Simulation summary

WSi2N4 [P63/mmc]; r2SCAN+rVV10; formation energy: -1.14 eV atom⁻¹
Ba₂Hf₃O₁₀S₂Sr₄ [I4/mmm, No. 139]; r2SCAN; formation energy: -3.35 eV atom⁻¹
KTl3(SeO3)2 [C2/m]; HSE06; formation energy: -0.97 eV atom⁻¹
CsLa₃SnTe₃ [P2/m, No. 10]; r2SCAN+rVV10; formation energy: -1.58 eV atom⁻¹
ReB2-type ruthenium diboride; r2SCAN; formation energy: -0.30 eV atom⁻¹
KPt8Si8 [P422]; r2SCAN; formation energy: -0.69 eV atom⁻¹
CsNd2CuSe4 [Cmcm]; HSE06; formation energy: -1.73 eV atom⁻¹
CoNi3Si8 [Pm-3m]; r2SCAN; formation energy: -0.40 eV atom⁻¹